{"compound": "Li2FeC", "space_group": "P6/mmm", "system": "no spin", "method": "r2SCAN meta-GGA", "cell volume per atom [Å³ per atom]": 10.9}
{"compound": "NaLuF4 (sodium lutetium fluoride)", "space_group": "I4_1/amd, tetragonal", "method": "HSE06 hybrid DFT", "calculated minimum direct band gap [eV]": 9.04}
{"compound": "GaIrNb", "space_group": "F-43m, cubic", "method": "r2SCAN meta-GGA", "net magnetization [Bohr magnetons per atom]": 0.00}
{"compound": "MoGaFe4O8", "space_group": "Cm, monoclinic", "method": "r²SCAN+U", "max. atomic moment [μB]": 3.71, "volume magnetization μ0M [T]": 0.68, "energy of the lowest non-ferromagnetic order relative to the ferromagnetic state [meV per magnetic atom]": -98.8}
{"compound": "Bi5La3Se12", "space_group": "Cm, monoclinic", "method": "HSE06 hybrid DFT", "calculated VBM–CBM gap [eV]": 1.71}
{"compound": "Mg11Bi8", "space_group": "P3m1", "method": "DFT (PBE)", "net magnetization [Bohr magnetons per atom]": 0.00}
{"compound": "BiSrO2Cl", "space_group": "P2_1/m, monoclinic", "method": "r²SCAN+rVV10", "cell volume per atom [Å³ per atom]": 21.4}
{"compound": "GeN2H2", "space_group": "Fdd2, orthorhombic", "method": "r2SCAN meta-GGA", "net magnetization [Bohr magnetons per atom]": 0.00}